{"formula": "layered perovskite NaLaTiO4", "xc": "DFT-HSE06", "theoretical lowest direct bandgap [eV]": 4.377}
{"formula": "YScN2", "sg": "C2", "case": "neutral N vacancy (site 1 of 3), 36-atom cell", "xc": "DFT-HSE06", "theoretical maximum bandgap in the neighbourhood of the Fermi energy [eV]": 0.564, "theoretical electronic gap between occupied and empty levels [eV]": 0.000}
{"formula": "Cr8Ru", "sg": "I4/mmm", "case": "neutral C interstitial, 27-atom cell", "xc": "LAK", "mean density of states in a window of roughly ±0.4 eV centred on EF [states/eV per atom]": 0.843}
{"formula": "BaIn6AlGa intermetallic", "sg": "P4mm", "xc": "rev-vdW-DF2", "mean density of states in a window of roughly ±0.4 eV centred on EF [states/eV per atom]": 0.485}
{"formula": "CdHg4SSe4", "sg": "Imm2", "case": "(010) surface plane, 8.6 Å thick", "xc": "r2SCAN+D4", "CBM depth below vacuum [eV]": 4.68}
{"formula": "iridium platinum germanide (Ir3PtGe4)", "sg": "Pm", "case": "Al-for-Ge substitution (Al_Ge) (next to 4 Ir and 2 Pt), 1/16 substitution", "xc": "r2SCAN+SOC", "remark": "doubtful: it includes the strain energy of another functional's geometry", "energy of substitution [eV]": -0.65}
{"formula": "ScAlInTe4", "sg": "Imma", "xc": "DFT-r2SCAN", "density ρ [g cm⁻³]": 5.264, "average nearest-neighbour interatomic distance [Å]": 2.746, "cell length a [Å]": 8.394, "unit-cell parameter b [Å]": 8.559, "c [Å]": 12.24, "In–neighbour distance averaged over the 4 closest atoms [Å]": 3.021}
{"formula": "In5Ga3P4As4", "sg": "R3m", "case": "Si-for-P substitution (Si_P) (site 3 of 4), 1/12 substitution", "xc": "r2SCAN+D3(BJ)", "energy of substitution [eV]": 1.95}